Simulation summary

rev-vdW-DF2 predicts that the reaction Al(CH3)2(Cp)* → Al(CH3)2* + (Cp)* on Al/Co-terminated CoAl(110) (remark: this method missed its lab check; an adsorbate's ring lies on the surface, and has nearly left its metal; a lower path, on which other bonds change too, may exist; further bonds break past the saddle) has an activation barrier from the adsorbed reactant of 0.16 eV. RPBE//rev-vdW-DF2 predicts that the reaction AlCpCl* → AlCl* + (Cp)* on Al/Ru-terminated RuAl(110) (remark: an adsorbate's ring lies on the surface, and has nearly left its metal) has an activation barrier from the adsorbed reactant of 0.13 eV.